First-principles data

| compound | system | functional | remark | segregation energy from substitutional solution in bulk ruthenium (negative when the solute is bound) [eV] |
|---|---|---|---|---|
| Sn at the (11-23)[1-100] symmetric tilt grain boundary of hcp Ru | solute swapped for a Ru atom 0.6 Å from the plane of the boundary, one per 0.83 nm² of boundary area | r²SCAN | this method missed its lab check | -0.98 |